DFT results

compound & case & functional & remark & Al(film)–Hf(electrode) contacts per unit interface area [per nm²] & closest Al(film)···Hf(electrode) contact [Å] & mean contact distance d(Al_film–Hf_electrode) [Å] \\
\hline
short-circuited HfN(111)/Al$_{0.67}$Sc$_{0.33}$N(0001)/HfN(111) capacitor with a wurtzite film and Hf-terminated electrodes & 8 cation planes thick, ordered alloy with zigzag chains of the rarer cation, rock-salt HfN strained to fit the film, abrupt single-domain model, at the interface that the polarization points away from & r2SCAN+rVV10 & not checked against measurements & 21.7 & 3.21 & 3.23 \\